Simulation summary

With transition-state theory on RPBE//r2SCAN+rVV10, we obtain for the etch step *Ga + *NH2 + HF(g) + H2O(g) → *Ga-F + H2O(g) + NH3(g) (HF turning NH2 into NH3, with H2O as the proton's relay) on GaN(0001), with NH2 on three in four of the top Ga atoms and NH3 on the rest (1.05 nm² cell) (remark: not checked against measurements; the polar slab has an unscreened field) a common logarithm of the elementary-step rate constant in s⁻¹ at 25 °C, referenced to an intermediate of -16.9, a common logarithm of the elementary-step rate constant in s⁻¹ at 250 °C, referenced to an intermediate of -3.8 and a common logarithm of the elementary-step rate constant in s⁻¹ at 600 °C, referenced to an intermediate of 3.1.
With transition-state theory on HSE06-D3(BJ)//r2SCAN+rVV10 with a ωB97M-V cluster correction, we obtain for the reaction Si-N-H* + TaCl5 → Si-N-TaCl4* + HCl (next cycle's ligand exchange; following N-H* + SiCl4 → N-SiCl3* + HCl and then N-SiCl3* + NH3 → N-SiCl2(NH2)* + HCl and then N-SiCl2(NH2)* + NH3 → N-SiCl(NH2)2* + HCl and then N-SiCl(NH2)2* + NH3 → N-Si(NH2)3* + HCl; the grafted Si is bonded to one NH of the surface) on β-phase Si3N4(0001) at coverages of 6.0 NH2 nm⁻² and 6.0 NH nm⁻² (periodic cell with a 1.50 nm² cross section) (remark: r2SCAN+rVV10 missed its lab check on barriers; a higher saddle may lie on the way) a log10(k_f/s⁻¹) at 100 °C starting from the adsorbed pre-reaction complex of -2.2, a log10(k_f/s⁻¹) at 200 °C starting from the adsorbed pre-reaction complex of 0.9, a log10(k_f/s⁻¹) at 300 °C starting from the adsorbed pre-reaction complex of 2.9 and a log10(k_f/s⁻¹) at 400 °C starting from the adsorbed pre-reaction complex of 4.3.
Calculations on the etch step (*O)Si(OH)3 + H2O(g) + H2O(g) → *OH + H2O(g) + Si(OH)4(g) (H2O breaking the last Si-O back bond, with a second H2O as the proton's relay; once the site has reacted with 1 H2O) on α-quartz SiO2(0001) with a geminal silanol density of 9.7 nm⁻² (periodic slab with a lateral area of 1.44 nm²) with transition-state theory on HSE06-D3(BJ)//r2SCAN+rVV10 with a ωB97M-V cluster correction (remark: r2SCAN+rVV10 missed its lab check on barriers; a higher saddle may lie on the way) yield a log₁₀[k(25 °C)/s⁻¹] for reaction from the adsorbed complex of -29.3, a log₁₀[k(250 °C)/s⁻¹] for reaction from the adsorbed complex of -12.0 and a log₁₀[k(600 °C)/s⁻¹] for reaction from the adsorbed complex of -2.8.
With transition-state theory on r2SCAN+rVV10, we obtain for the etch step *GaF2 + HF(g) → *GaF2-F + H (on 1 As), where F is shared with Ga (HF splitting its H-F bond; once the site has reacted with 2 HF) on bare GaAs(110) (1.35 nm² cell) (remark: not checked against measurements; a barrierless path may exist; the molecule first splits at other atoms) a base-10 log of the barrier-crossing rate constant (s⁻¹) at 25 °C, intermediate as initial state of 4.2, a base-10 log of the barrier-crossing rate constant (s⁻¹) at 250 °C, intermediate as initial state of 7.6 and a base-10 log of the barrier-crossing rate constant (s⁻¹) at 600 °C, intermediate as initial state of 9.4.
Calculations on the etch step (*Si)2(*SiH)Ge(OH) + H2O(g) + H2O(g) → (*Si)2Ge(OH)2 + *SiH2 + H2O(g) (H2O breaking the Ge-Si dimer bond, with a second H2O as the proton's relay) on dimerized Si0.5Ge0.5(100)-(2×1) with all dimer atoms singly capped by hydrogen (Ge site with initial bond lengths Ge-O 1.81 Å and Ge-Si 2.40, 2.41, 2.46 Å, breaking the 2.46 Å bond, 1.22 nm² cell) with transition-state theory on rev-vdW-DF2//r2SCAN+rVV10 (remark: r2SCAN+rVV10 missed its lab check on barriers; a lower path may exist; one random arrangement of the alloy; the saddle may be that of another motion) yield a log₁₀[k(25 °C)/s⁻¹] for reaction from the adsorbed complex of -11.6, a log₁₀[k(250 °C)/s⁻¹] for reaction from the adsorbed complex of -1.4 and a log₁₀[k(600 °C)/s⁻¹] for reaction from the adsorbed complex of 3.9.
Calculations on the reaction InCl3(g) → InCl2* + Cl* (dissociative adsorption; InCl2 goes to the Ge rest atom and Cl to the Ge adatom) at an adatom and the nearest rest atom (bare Ge and bare Ge) on clean Ge(111)-2x2, adatom model (1.66 nm² slab cell) with transition-state theory on rev-vdW-DF2//r2SCAN+rVV10 (remark: r2SCAN+rVV10 missed its lab check on barriers; the saddle may be that of another motion) yield a lg(k/s⁻¹), adsorbed state → TS, at 300 °C of 9.1, a lg(k/s⁻¹), adsorbed state → TS, at 400 °C of 9.5 and a lg(k/s⁻¹), adsorbed state → TS, at 500 °C of 9.9.
With transition-state theory on HSE06-D3(BJ)//r2SCAN+rVV10, we obtain for the reaction O-In(NMe2)2* + H2O → O-In(NMe2)(OH)* + HNMe2 (co-reactant's ligand exchange; following O-H* + In(NMe2)3 → O-In(NMe2)2* + HNMe2; the grafted In is bonded to one O and one OH of the surface) on hydroxylated wurtzite ZnO(0001) surface with a bridging OH density of 5.6 nm⁻² (1.08 nm² slab cell) (remark: r2SCAN+rVV10 missed its lab check on barriers; a barrierless path may exist; the polar slab has an unscreened field; the products lie above the transition state; the reference surface relaxed to a lower form) a log k (base 10, s⁻¹) relative to an intermediate as the starting state, T = 100 °C of 10.8, a log k (base 10, s⁻¹) relative to an intermediate as the starting state, T = 200 °C of 11.3, a log k (base 10, s⁻¹) relative to an intermediate as the starting state, T = 300 °C of 11.6 and a log k (base 10, s⁻¹) relative to an intermediate as the starting state, T = 400 °C of 11.9.
Calculations on the reaction O-H* + O-TaCl4* → (O)2TaCl3* + HCl (later ligand exchange; following O-H* + TaCl5 → O-TaCl4* + HCl; the grafted Ta is bonded to one O and one OH of the surface) on amorphous InGaZnO4 with a surface OH density of 6.9 nm⁻² (periodic cell with a 1.16 nm² cross section) with transition-state theory on r2SCAN+rVV10 (remark: this method missed its lab check on barriers; a lower path may exist; one patch of a glass that a learned potential made; the products lie above the transition state) yield a log10 of the barrier-crossing rate constant (k in s⁻¹) at 100 °C of 4.1, a log10 of the barrier-crossing rate constant (k in s⁻¹) at 200 °C of 6.0, a log10 of the barrier-crossing rate constant (k in s⁻¹) at 300 °C of 7.3 and a log10 of the barrier-crossing rate constant (k in s⁻¹) at 400 °C of 8.2.